First-principles data

(100) tetragonal CaCr₂Al₁₀ surface [P4/nmm], terminated by half a plane of Al, with 4 Al, CrAl, CrAl, 4 Al, 4 Al, Ca₂Cr₂Al₂, 4 Al, 4 Al, CrAl, CrAl, 4 Al, 4 Al and Ca₂Cr₂Al₂ beneath by r²SCAN -> workfunction 4.18 eV
HfTaCr4 [F-43m], (110) surface, ending in HfTaCr2 over 2 Cr by r²SCAN -> workfunction 4.11 eV
(110) cubic Dy₃InN surface [Pm3̄m], terminated by half a plane of Dy, with DyInN beneath by r²SCAN -> workfunction 2.70 eV
Ir4ZnB3 [Pmmm], (010) surface, ending in Ir2ZnB2 over Ir2B by r²SCAN -> workfunction 4.68 eV